Simulation summary

fluorite-type silicon(IV) oxide in Fm-3m by DFT-PBE → total energy with respect to the P41212 structure 1270 meV/atom